{"compound": "hexagonal HfWSe2Te2", "space_group": "P-6m2, No. 187", "method": "PBEsol", "remark": "doubtful: it includes the strain energy of another functional's geometry", "E_f [eV/atom]": -0.5}
{"compound": "W4MoAl", "space_group": "P4/mmm", "method": "PET-MAD-S 1.6 (machine-learned potential)", "E_f [eV/atom]": 0.1}
{"compound": "orthorhombic TaZrMo2P4", "space_group": "Amm2, No. 38", "method": "AM05", "E_f [eV/atom]": -0.9}
{"compound": "orthorhombic CoRh2Ni3Zn6", "space_group": "Immm, No. 71", "method": "LDA", "remark": "doubtful: it includes the strain energy of another functional's geometry", "E_f [eV/atom]": -0.3}
{"compound": "tetragonal TaRhIr2", "space_group": "P4/mmm, No. 123", "method": "SevenNet-l3i5 (machine-learned potential)", "E_f [eV/atom]": -0.7}
{"compound": "monoclinic La2Al2TeSe3", "space_group": "Pm, No. 6", "method": "optPBE-vdW", "E_f [eV/atom]": -1.4}
{"compound": "Al3B2P3As2", "space_group": "R3m", "method": "PBEsol", "E_f [eV/atom]": -0.2}
{"compound": "tetragonal Ni2PdSi2", "space_group": "P4/mbm, No. 127", "method": "HSE06", "E_f [eV/atom]": -0.6}